{"formula": "NaLiPtH4", "sg": "I-4m2", "xc": "PW91", "remark": "doubtful", "hole effective mass (harmonic mean over directions) [m_0]": 1.904}
{"formula": "Al₂Sc₂YN₅", "sg": "C2/m", "xc": "PBE", "hole effective mass (harmonic mean over directions) [m_0]": 0.419}